With r²SCAN, we obtain for Sn4ZnNi15 (P4/mmm) an average Bader volume of Ni of 11.7 Å3, an average Bader volume of Zn of 10.6 Å3 and an average Bader volume of Sn of 14.7 Å3. Calculations on GaBe2CuSe4 (I-42m) with r²SCAN yield an average Bader volume of Cu of 14.8 Å3, an average Bader volume of Be of 2.5 Å3, an average Bader volume of Ga of 14.1 Å3 and an average Bader volume of Se of 30.4 Å3. Calculations on AlZn2Ba2 (C2/m) with r²SCAN yield an average Bader volume of Ba of 32.9 Å3, an average Bader volume of Zn of 32.6 Å3 and an average Bader volume of Al of 24.4 Å3. Calculations on Ti4GaN3 (P6_3/mmc) with r²SCAN yield an average Bader volume of Ga of 20.6 Å3, an average Bader volume of Ti of 8.7 Å3 and an average Bader volume of N of 11.2 Å3.